First-principles data

When substitutional beryllium on the gallium site next to arsenic on the gallium site (Be_Ga–As_Ga) in zinc-blende gallium monoarsenide [F-43m] (charge 0, spin 1/2, about Cs symmetry, nucleus: As with 1 Be at 2.29 Å, 2 Ga at 2.47 Å and 1 As at 2.54 Å, 4.31 Å from the atom with the most spin) is calculated with DFT-HSE06 (remark: the isotropic part lacks core polarization; in a test radical the isotropic part was over 25% off the all-electron value), the smallest-magnitude principal value of the ⁷⁵As hyperfine tensor is 31.6 MHz, the arsenic-75 hyperfine tensor eigenvalue with the middle absolute value is 34.2 MHz and the largest-magnitude principal value of the ⁷⁵As hyperfine tensor is 222 MHz.